Calculated properties

Within GGA-PBE, Hf5CP2N2 (Cm) is found to have a density of states N(E) averaged over approximately E_F ± 0.4 eV of 0.325 states/eV per atom and an enthalpy of mixing ΔH_mix from the I4/m end members Hf5CN4 and Hf5CP4 of 194.5 meV per atom. Within r²SCAN+D3(BJ), a 2D sheet of MoSeTe (Pmn21) (4 layers) (remark: doubtful) is found to have a CBM depth below vacuum of 5.0 eV. The (010) surface of HfZrO4 (P21/m) (5.4 Å film) was studied in GGA-PBEsol (remark: doubtful: the cell's symmetry or starting geometry may have kept it from a lower structure), where its CBM depth below vacuum equals 2.3 eV. Within optB88-vdW, the (110) surface of WAlAs (I4mm) (11.6 Å film) is found to have a WF of 4.3 eV. Within GGA-PBE, substitutional P on the C site in Zr5C2N3 (R-3m) (16.7% P) (remark: doubtful: differences from other cells or methods may come from unequal k-meshes, smearings or other settings) is found to have a density of states N(E) averaged over approximately E_F ± 0.4 eV of 0.284 states/eV per atom. A neutral Si interstitial in Si3Ge7 (R3m) (40-atom cell) was studied in revTPSS (remark: doubtful), where its total spin magnetic moment of the cell equals 0.218 μB and its maximum local spin moment equals 0.037 μB. Within rVV10, substitutional B on the Si site (site 2 of 4) in Ge2Si (Pm) (1 in 8) (remark: doubtful: it includes the strain energy of another functional's geometry) is found to have a ΔE_sub of 0.7 eV. The (010) surface of ZrNb2 (Fmmm) (9.9 Å film) was studied in ADP (force field), where its surface energy γ equals 1.2 J/m^2. Within PET-OMat-S (machine-learned potential), Pt substituting for Cu in L10 NiCu (P4/mmm) (1 in 16) is found to have a ΔE_sub of -0.5 eV. The (001) surface of pyrite-type PtSb2 (Pa-3) (9.7 Å film) was studied in r²SCAN, where its density of states N(E) averaged over approximately E_F ± 0.2 eV equals 0.278 states/eV per atom. A neutral O monovacancy (site 4 of 4) in Mg5Cd2O7 (C2/m) (42-atom cell, from the pure elements) was studied in AM05 (remark: doubtful: it includes the strain energy of another functional's geometry), where its defect formation enthalpy ΔH_f equals 4.3 eV. Within GGA-PBEsol, L10 PdZn is found to have a density of states N(E) averaged over approximately E_F ± 0.4 eV of 0.234 states/eV per atom. Within SevenNet-l3i5 (machine-learned potential), Mg5ZnSi2O10 (C2/m) is found to have a cell volume per atom of 11 Å³/atom. Within GGA-PBE, substitutional S on the Cl site in LiCl (Immm) (under +1.5% of biaxial strain in the (110) plane, 1 in 27) is found to have a theoretical maximum gap around the Fermi energy of 4.945 eV and a theoretical E_LUMO − E_HOMO of 0.325 eV. Measurements on undoped LiCl (Fm-3m) find a band gap of 9.33 eV. Within MACE-MPA-0 (machine-learned potential), HfGeZrTiO8 (Pm) is found to have a formation energy from the elements of -3.0 eV per atom. Within DFT-LDA, CoGa3 (P42/mnm) is found to have a density of states N(E) averaged over approximately E_F ± 0.4 eV of 0.413 states/eV per atom.